With r²SCAN on HSE06 geometries, we obtain for N on O's site next to S on O's site in monoclinic HfO2 (P21/c) (charge 0, spin 1/2, on the O site with 4 Hf at a mean 2.20 Å and the O site with 3 Hf at a mean 2.08 Å, about C1 symmetry, nucleus: O with 4 Hf at 2.14 to 2.30 Å, 5.36 Å from the atom with the most spin) (remark: this charge is never the stable one) a net spin within the atom's Voronoi cell of 0.017 electrons. Calculations on the reaction HCHO* → HCO* + H* on Ru(0001) precovered with 5.9 C2H5 per nm² (1.02 nm² cell) with harmonic transition-state theory on r²SCAN+rVV10//rev-vdW-DF2 (remark: the same calculation in rev-vdW-DF2 missed its lab check on clean surfaces' barriers; the layer rearranges into a higher form than its reference, and a lower one may exist; an adsorbed state may be short-lived) yield a log10 kb (s⁻¹ per site, unit coverages) at 300 °C of 7.6. Calculations on a 3-atom Rh cluster on CH3-terminated Si(111), with one CH3 per top-layer Si atom (lowest form found, unreacted with the surface) with DFT (PBEsol) (remark: the same calculation in r2SCAN+rVV10 missed its lab check; may include a change of the surface itself; an atom lies within the surface; the lowest form lies wholly beneath the top layer; the flat form may be barely stable, or a saddle; the flat form isn't level) yield an energy per atom to break the cluster up completely into isolated adatoms on the surface of 0.61 eV, an energy per atom relative to the bulk metal of 0.13 eV and a mean adsorption energy per atom relative to free atoms (positive = exothermic) of 6.55 eV. With r²SCAN with HSE06 band edges, we obtain for Bi_In in ordered In0.5Al0.5P (P-4m2) (remark: a further charge may be stable) a most positive thermodynamically stable charge state of 2 e and a lowest thermodynamically stable charge state of 0.00 e. Calculations on a Ga atom (bonded to 4 O at 1.82 to 1.87 Å) in amorphous In-Ga-Zn oxide (In:Ga:Zn = 2:3:1) (defect-free, quenched sample 3) with r²SCAN with semicore states (remark: such values missed their lab check; a learned potential made the glass) yield a C_Q (e²qQ/h) of ⁷¹Ga of -8.0 MHz. With DFT (r2SCAN), we obtain for polar orthorhombic (Pca21) ZrO2 with Sr on 6.25% of the cation sites and Ta on 12.5% of the cation sites (stress-free, one quasi-random Zr26Ta4Sr2O64 cell, uniform polarization reversal with the polar and spacer layers swapping roles) (remark: not checked against measurements; another path to the same state is lower) a polarization reversal barrier of 36.2 meV per formula unit. Calculations on gaseous ZnCl2(NCMe) (name: (acetonitrile)dichlorozinc) with binary-encounter-Bethe (BEB) theory on G0W0 levels//ωB97X-D3(BJ) (remark: not checked against measurements) yield a total ionization cross section at an incident electron energy of 100 eV of 15.2 Å², a total ionization cross section at an incident electron energy of 200 eV of 12.6 Å², a total ionization cross section at an incident electron energy of 500 eV of 7.87 Å² and a total ionization cross section at an incident electron energy of 1000 eV of 4.93 Å². With DFT (PBEsol), we obtain for the band of the symmetric C-H stretch of CH3 bonded to N (one mode per cell) at the reacting site before the step O-Hf(NEtMe)(OH)2* + H2O → O-Hf(OH)3* + HNEtMe (earlier: Hf(NEtMe)4 binds at O-H and loses NEtMe as HNEtMe, then H2O replaces the grafted group's NEtMe with OH, releasing HNEtMe (twice)) on α-cristobalite SiO2(101) surface with 4.9 single silanol groups per nm² (1.6 nm² cell) (remark: not checked against measurements; rough, from few k-points) a per-cell infrared absorption intensity summed over x and y in the surface plane of 53 km/mol. Calculations on Ca_Dy in cubic dysprosium sesquioxide (on the 8a site with 6 O neighbours at a mean 2.28 Å) with r²SCAN with HSE06 band edges (remark: this method missed its lab check) yield a most positive thermodynamically stable charge state of 1 e. Calculations on an In atom (with a share of the trapped electrons; neighbours O at 2.21, 2.22, 2.24, 2.29 and 2.49 Å; nearest metal In at 2.99 Å; 1.98 Å from the defect) at an O vacancy with one H 2.5 Å away (charge -1; as H on metal; the missing O was bonded to 3 In; the metals nearest to the vacant site are In at 1.7 Å, In at 2.0 Å, In at 2.5 Å, In at 3.3 Å and In at 4.0 Å) in amorphous In2O3 with HSE06 ΔSCF on r²SCAN geometries (remark: not checked against measurements; a learned potential made the glass; it may ionize in a larger cell; metals trap two of the electrons, and in HSE06 such forms are almost never as stable as charge +1; without the cell's charged background, about 0.2 eV higher per unit of positive charge) yield an In 3d core-level shift (CLS) from the mean In binding energy in the pristine film of -0.16 eV. With DFT (r2SCAN), we obtain for the Si_Al–V_Al center in aluminium nitride (net spin 1 μB at charge -1 and 0 μB at charge -2, in a metastable form at charge -1) (remark: such values missed their lab check) a Franck–Condon energy EFC in final charge state -1, from the ground-state geometry of initial charge state -2 of 0.52 eV, a Huang–Rhys factor S for relaxation in charge state -1 from the geometry of charge state -2 of 8.6, an effective vibrational quantum ħΩ at charge -1 along the generalized coordinate Q between charge states -1 and -2 of 47 meV, a Franck–Condon energy EFC in final charge state -2, from the ground-state geometry of initial charge state -1 of 0.69 eV, a Huang–Rhys factor S for relaxation in charge state -2 from the geometry of charge state -1 of 11 and an effective vibrational quantum ħΩ at charge -2 along the generalized coordinate Q between charge states -1 and -2 of 55 meV. With PBEsol + Landauer transport, we obtain for the bcc W Σ5 (310)[001] symmetrical tilt grain boundary containing Ag (substituting for W, 1.26 solute atoms per nm²) (remark: the same calculation in r2SCAN missed its lab check on pure metals' clean boundaries; may not be converged) a RA_doped − RA_clean of 0.21 fΩ m², a RA of 1.24 fΩ m², a ⟨R⟩, average electron reflection probability of 54.1 % and a Landauer conductance divided by cross-sectional area of 0.4370 ×10¹⁵ S/m². Calculations on the C_O–Ga_Al center in corundum (aluminum(III) oxide) (charge +3, spin 1/2, about C1 symmetry, nucleus: O with 3 Al at 1.84 to 1.96 Å and 1 Ga at 1.91 Å, 2.58 Å from the atom with the most spin) with hybrid DFT (HSE06) yield a net p-electron spin within the atom's projector augmented-wave sphere of 0.041 electrons. With LAK on r²SCAN geometries, we obtain for 4H-SiC (P63mc) with Cd on 1.56% of the C sites (7.6×10²⁰ cm⁻³) (periodic array of neutral dopants, site beside 4 Si (hexagonal), at the undoped r2SCAN lattice, site symmetry 3m, no spin-orbit coupling) (remark: not checked against measurements) a calculated lowest min.-spin in-gap IB mean energy, E − E_VBM of 1.91 eV, a calculated low-energy edge of the first minority-channel impurity band in the forbidden gap, referenced to the valence band edge of 1.84 eV, a calculated lowest spin-minority gap impurity band, upper edge above the VBM of 1.96 eV, a filling of the lowest minority-spin impurity-derived band between the VBM and CBM of 100 %, a PDOS weight on Cd of the lowest minority-spin in-gap impurity state of 28 % and a weight of the lowest minority-spin in-gap impurity band on the atoms neighboring Cd of 30 %. Calculations on Al replacing Ge at a full screw dislocation in germanium (Fd-3m) (Burgers vector 1/2⟨110⟩, line along ⟨110⟩, core structure: glide set, reconstructed with a double period, one defect per 16.1 Å of line) with DFT (r2SCAN) (remark: this method missed its lab check in Si; the clean dislocation would itself be charged) yield a binding energy to the dislocation in charge state -1 (positive = attractive) of 0.21 eV. Calculations on the product complex of the gas-phase ligand exchange WOF4 + AlI3 → WOF3I + AlFI2 (singlet) with ωB97X-V yield a W–F distance (bond broken in the reaction) of 2.24 Å, a MBO(W–F) for the bond broken during the reaction of 0.27, an Al–I distance (bond broken in the reaction) of 5.10 Å, a MBO(Al–I) for the bond broken during the reaction of 0.00, a d(W–I) for the bond formed by the reaction of 2.59 Å and a Mayer bond index of the W-I bond that the reaction creates of 1.26. Calculations on the reaction Ni(acac)2(g) + 8 H2O2(g) → Ni(s) + 10 CO2(g) + 15 H2(g) (acac: acetylacetonate) with ωB97M-V with measured sublimation enthalpies (remark: this method missed its lab check) yield a ΔH(298 K) of reaction of -21.18 eV. Calculations on gaseous MoF4(NH2) (name: amidotetrafluoromolybdenum) with binary-encounter-Bethe (BEB) theory on G0W0 levels//ωB97X-D3(BJ) (remark: not checked against measurements) yield a k_ion (Maxwellian electrons, kBT = 2 eV) of 8.5e-17 m³/s, a k_ion (Maxwellian electrons, kBT = 3 eV) of 9.5e-16 m³/s, a k_ion (Maxwellian electrons, kBT = 5 eV) of 8.4e-15 m³/s and a k_ion (Maxwellian electrons, kBT = 10 eV) of 5.7e-14 m³/s. Calculations on a surface Ga atom (bonded to 4 O, and to O of the adsorbate; 2.2 Å below the adsorbate-free surface's top heavy atom) beside the adsorbed product of the step O-HfCl3* + H2O → O-HfCl2(OH)* + HCl (earlier: HfCl4 binds at O-H and loses Cl as HCl) on OH-terminated amorphous InGaZnO4 (6.9 OH nm⁻²) (coverage 0.86 per nm²) with r²SCAN on r²SCAN+rVV10 geometries (remark: one small patch, and a learned potential made the glass; the surface is metastable, as it has a lower form; the product may have lower forms) yield a Bader effective charge of gallium in the ground state of 1.95 e and a final-state partial charge on Ga from Bader analysis, including the charge of the core hole of 2.34 e. Calculations on a C atom (in CH3; bonded to 3 H, and to 3 Cu of the surface) of the adsorbed product of the step NMe2* → NMe* + CH3* (earlier: NMe2 is adsorbed alone) on bare Cu(111) (coverage 1.14 per nm²) with r²SCAN+rVV10 (remark: the product may have lower forms) yield a carbon–hydrogen bond length of 1.10 Å, a shortest C–Cu_surf bond distance of 2.19 Å, a d_max(C–Cu) to the surface of 2.22 Å and a vertical distance above the highest heavy atom of the adsorbate-free surface of 1.7 Å. Calculations on the TiSi2(131) surface step TiF3(ad) → TiF2(ad) + F(ad) (Strukturbericht C54, Si/Ti-terminated, cell edges a < b < c) with rev-vdW-DF2 (remark: this method missed its lab check) yield a forward barrier Ea,fwd, referenced to the adsorbed reactant of 1.04 eV. Calculations on TS1 (TaO(OH)2-OTaO(OH)2 + H3PO4, Ta–O cleavage, Ta2O5 cluster model, aq.) (2 further explicit waters, etchant at 1 mol/L, a path on which the metal first binds the new group; at this point: Ta-O forms) with B3LYP-D4/C-PCM yield a Ta(central)–O(leaving) bond length of 1.899 Å, an imaginary frequency (absolute value) of 57 1/cm, a Ta···O distance for the bond being formed of 3.102 Å and a bond angle between the attacking and departing groups of 76 degrees. Calculations on Au_i in indium monophosphide (charge +1, no free-carrier scattering, 1e20 defects/cm³, 300 K, relaxation-time approximation) with r²SCAN + T-matrix and Boltzmann transport (remark: this method missed its lab check on dopants that give free carriers; the defect's scattering is probably a little low) yield a ν at 50% cumulative κL of 0.78 THz and a phonon mean free path at 50% cumulative thermal conductivity of 250 nm. With PBE0-D3(BJ) on r²SCAN+rVV10 geometries, we obtain for the reaction Si-O + HBr → Si-Br + H-O of one molecule with one Si-O bond in a-SiOC (9 at.% C, H-free, Si42C10O64 supercell) (at one 1.67 Å bond picked for a low product, with the attacked Si bonded to 4 O, and the leaving O to 2 Si at an angle of 133° to the bond) (remark: barely checked against measurements; the glass is a bond-switching model; probably about 0.2 eV too low, to judge by coupled cluster on molecules) an ETS (vs. free gas + empty glass) of 0.24 eV and a barrier to reaction from the molecule's energetically most favourable state beside the bond of 0.80 eV.